compound  symmetry  case  functional  remark  result
Cu₂InIrSc₄  R3̄m, No. 166  -  PET-OMat-S (machine-learned potential)  -  Voigt–Reuss–Hill shear modulus 38.68 GPa; VRH Young's modulus 102.1 GPa; elastic tensor component C11 151.9 GPa; elastic tensor component C12 77.87 GPa; elastic tensor component C13 53.58 GPa; elastic tensor component C33 176.5 GPa
Mg7Sb  P-6m2  neutral Mg vacancy (site 1 of 3), 48-atom cell  OFR2  doubtful  N(E) within ~0.4 eV of EF 0.421 states/eV per atom
MnFe2Al3  P2/m  -  PBEsol+DMFT  -  computed band gap 0.00 eV
MgPd₂(001) surface  Pnma, No. 62  12.2 Å film  DFT (LDA)  doubtful  N(E) within ~0.2 eV of EF 0.487 states/eV per atom
B₄CrTa(112̄0) surface  P6/mmm, No. 191  7.6 Å film  DFT (PBEsol)  -  N(E) within ~0.2 eV of EF 0.501 states/eV per atom; spin polarisation near the Fermi level 22.73 %; largest single-site spin moment (m_max) 0.675 μB
C₅Ta₃Zr₂(001) surface  I4/mmm, No. 139  11.3 Å film  TASK  doubtful  work function 2.18 eV
Ag₂Br₂SSr₂Te  Imma, No. 74  -  PET-OMAD-S (machine-learned potential)  -  V/N 25.4 Å3/atom
S₄SnZr  Pmn2₁, No. 31  nanosheet, 2 layers  r2SCAN+rVV10  -  average nearest-neighbor distance 2.557 Å; geometric thickness (center to center of the outermost atoms) 8.899 Å; mean spacing of neighbouring layers 5.980 Å
AsMgPd₂  Pnma, No. 62  neutral magnesium-on-arsenic antisite defect, 32-atom cell, from the pure elements  DFT (PBEsol)  -  formation enthalpy 0.53 eV
AgCrS₄Ti  P2/m, No. 10  nickel replacing chromium, 1 in 4  r2SCAN+rVV10  -  net spin magnetisation per cell 10 μB; largest single-site spin moment (m_max) 2.786 μB
Li2SrSiO4  I-42m  neutral Si-on-Li antisite, 32-atom cell, from the pure elements  DFT (r2SCAN)  -  formation enthalpy 5.57 eV
MoSe₄Ta₂Te₂  P3m1, No. 156  neutral tantalum-on-molybdenum antisite defect, 36-atom cell  v2-sregTM  doubtful: the cells may differ in a second way, such as a distortion that only some of them made, so their differences needn't come from the stated change  N(E) within ~0.4 eV of EF 0.573 states/eV per atom
NZn₃Zr₃  Fd3̄m, No. 227  oxygen replacing nitrogen, 1 in 4  DFT (r2SCAN)  -  a-axis lattice constant 12.08 Å; average nearest-neighbor distance at the 6-coordinate dopant site 2.288 Å; ΔV_atom/V_atom -0.020 %
B5P2AsSb2  Imm2  -  hybrid DFT (HSE06)  -  computed widest band gap in the vicinity of the Fermi level 1.127 eV; computed highest occupied to lowest unoccupied eigenvalue gap 1.127 eV
AlB2-type Si₂Y  -  antimony replacing silicon, 1 in 24  hybrid DFT (HSE06)  -  N(E) within ~0.4 eV of EF 0.430 states/eV per atom
UAs  Pm-3m  Si substituting for As, 1 in 16  PBEsol+SOC  -  N(E) within ~0.4 eV of EF 2.236 states/eV per atom; net spin magnetisation per cell 37.27 μB; largest single-site spin moment (m_max) 2.124 μB; largest magnitude of the atomic orbital moment μL 1.769 μB
Cr₂NbW₂  Cm, No. 8  -  hybrid DFT (HSE06)  -  computed band gap 0.00 eV
BaCoNiP₂  -  (100)-cut slab, about 8 Å thick, with Sr for the outermost Ba  DFT (PBEsol)  -  average nearest-neighbor distance 2.355 Å; geometric thickness (center to center of the outermost atoms) 6.076 Å; distance from a substituent to the closest unsubstituted atom of the slab 3.162 Å
Nb₅Te(010) surface  Cmmm, No. 65  6.9 Å film  DFT (r2SCAN)  -  work function 4.77 eV
Cu4Cd3SnBi4  P-43m  -  DFT (PBEsol)  -  N(E) within ~0.4 eV of EF 0.348 states/eV per atom; energy of mixing ΔE_mix (reference states: CuSnBi and CuCdBi, both in space group F4̄3m) 9.533 meV per atom
AgAuBr₅ClCs₂  Fmm2, No. 42  -  DFT (LDA)  doubtful: it includes the strain energy of another functional's geometry  heat of formation -1.18 eV per atom
C15 Co₂Ti  Fd3̄m, No. 227  lead replacing titanium, 1 in 8  DFT (PBEsol)  -  substitution energy 2.10 eV
Fe₆Ni₅Pd(010) surface  Cmmm, No. 65  10.6 Å film  DFT (r2SCAN)  -  magnetic moment 1.84 μB/atom
CuInPd₄(010) surface  C2/m, No. 12  7.6 Å film  DFT (r2SCAN)  -  average nearest-neighbor distance 2.658 Å; film thickness (nucleus to nucleus) 5.777 Å; smallest interatomic separation 2.568 Å